Calculated properties

With r2SCAN+rVV10, we obtain for ZrO$_{2}$:Al (Pca2₁, 6.25% cation-site substitution, 1.56% of O sites vacant for charge balance) ((111) film at -1% biaxial strain, one quasi-random Zr30Al2O63 cell) (remark: the polar phase is strongly distorted) a Born effective charge Z* of Al (average) of 3.36 e, a Born effective charge Z* of Zr (average) of 5.33 e and a Born effective charge Z* of O (average) of -2.64 e.